First-principles data

| crystal | system | theory | remark | passivation reaction energy (negative if exothermic) exchanging atoms with trigonal Se and N2 molecules (Fermi level at mid-gap of Si) [eV] |
|---|---|---|---|---|
| N dangling bond (backed by two Si) with Se in place of the N near the interface of nitrided SiO2 on Si(001) | at a depth of 2.0 Å in amorphous SiO2 from interface 2 | DFT-r2SCAN | one site in one model; not checked against measurements | 0.25 |